a RhTe2 contact to ML GaSe was studied in r2SCAN+rVV10 with HSE06 band edges (remark: this method failed a lab check: a barrier's change between two contacts, against spectra), where its electron barrier equals 1.46 eV and its hole barrier equals 1.53 eV.
ThCuAs2(102) (space group P4/nmm) was studied in r²SCAN, where its surface energy equals 0.99 J/m².
rock-salt TiC (space group Fm-3m) was studied in r2SCAN+rVV10, where its work of adhesion to Ni(111) by r2SCAN+rVV10 equals 3.40 J/m².
Within r²SCAN, Mo3Ru deposited on a-HfO2 (remark: a learned potential made the glass) is found to have a work function of the parted electrode of 4.10 eV and a unrelaxed work of separation of 2.63 J/m².
Within r²SCAN, RuSi3 deposited on a-HfSiO4 (remark: a learned potential made the glass) is found to have a work function of the parted electrode of 4.71 eV and a unrelaxed work of separation of 0.875 J/m².
a bilayer with SnSe2 on top of Cu2WS4 was studied in r2SCAN+rVV10 with HSE06 band edges, where its electron barrier from the lower sheet into the upper equals -1.16 eV.
Within r2SCAN with HSE06 band edges, a LuSi contact on Ge(110) is found to have an electron barrier of 0.555 eV and a hole barrier of 0.0979 eV.
Within r2SCAN+rVV10, a Ni2Ge(001)/TaB2(10-12) junction is found to have a work of separation of 4.69 J/m², a shortest distance across of 1.99 Å and a contact potential of 0.587 eV.
Within r2SCAN+rVV10, a ZnTe(110)/Ta3N5(001) junction is found to have a work of separation of 0.598 J/m², a shortest distance across of 1.97 Å and an interface dipole of 0.230 eV.
Within r2SCAN+rVV10, Fm-3m Pb(100) on Pnma SrCO3(101) (remark: this method failed a lab check: work of separation) is found to have a work of separation of 0.283 J/m².
a RbNdO2(10-14)/GaP(110) junction was studied in r2SCAN+rVV10, where its work of separation equals 0.651 J/m², its shortest distance across equals 1.85 Å and its interface dipole equals -2.27 eV.
Within G0W0@r2SCAN, InGaAl2O6 (space group C2/c) is found to have a computed excess of the least direct gap over the band gap by G0W0, before the exciton of 0.00 eV.
Within HSE06+SOC, the Si/Si0.28125Ge0.59375Sn0.125 heterojunction, (001) orientation, at the in-plane lattice constant of Si0.6875Ge0.3125 is found to have an electron barrier from the first layer into the second of 0.364 eV, a hole barrier from the first layer into the second of -0.893 eV, a computed first layer's gap of 0.918 eV and a computed second layer's gap of 0.389 eV.
Within r2SCAN+rVV10, a Zr(0001)/ScAs(100) junction is found to have a work of separation of 2.69 J/m², a shortest distance across of 2.81 Å and a contact potential of 0.0572 eV.
I-4 ZnIn2Se4(100) on F-43m GaAs(110) was studied in r2SCAN+rVV10, where its work of separation equals 0.523 J/m², its shortest distance across equals 2.36 Å and its interface dipole equals 0.929 eV.
Within r2SCAN+rVV10, the Cu(111)–anti-rutile-structured Ti2N(101) interface is found to have a work of separation of 2.84 J/m², a work of adhesion (at most twice the metal's surface energy) of 2.84 J/m², a contact angle of 57.7 degrees and a spacing of 2.06 Å.